| Formula | Space group | System | Theory | Remark | Result |
|---|---|---|---|---|---|
| Mn3NiN | P-4m2 | -1.2% biaxial strain in the (001) plane | GGA-PBEsol | - | N(E) within ~0.4 eV of EF 0.962 states/eV per atom; highest spin moment of any atom 2.348 Bohr magnetons; strain energy Es 3.853 meV/atom; average in-plane normal stress (+ tensile, − compressive) -4.708 GPa |
| indium silver oxide (InAg₃O₂) | Pmma, No. 51 | - | WC | - | N(E) within ~0.4 eV of EF 0.188 states/eV per atom |
| intermetallic PdAu | Imm2, No. 44 | - | WC | doubtful: the average over energy may be far from the value at the Fermi level itself, and can even change the other way | N(E) within ~0.4 eV of EF 0.731 states/eV per atom |
| MoSn3S8 | R-3m | +1.2% biaxial strain in the (0001) plane | PW91 | - | N(E) within ~0.4 eV of EF 0.478 states/eV per atom |
| MoReS₂Se₂ | Pm, No. 6 | biaxial ε∥ = +2.4%, (001) plane | WC+SOC | - | N(E) within ~0.4 eV of EF 0.224 states/eV per atom |
| tungsten molybdenum nitride (WMo₃N₂) | C2/m, No. 12 | biaxial ε∥ = +2%, (010) plane | r²SCAN | - | N(E) within ~0.4 eV of EF 0.552 states/eV per atom; strain energy Es 15.79 meV/atom; average in-plane normal stress (+ tensile, − compressive) 10.33 GPa |
| cobalt nickel germanide (Co₃NiGe₂) | Pm, No. 6 | - | GGA-PBEsol | - | N(E) within ~0.4 eV of EF 0.941 states/eV per atom; spin polarization P close to the Fermi level -24.36 %; highest spin moment of any atom 0.655 Bohr magnetons |
| titanium tungsten niobium oxide (TiW₂NbO₈) | Pmmm, No. 47 | +3% uniaxial strain parallel to [010] | rSCAN | - | N(E) within ~0.4 eV of EF 0.449 states/eV per atom |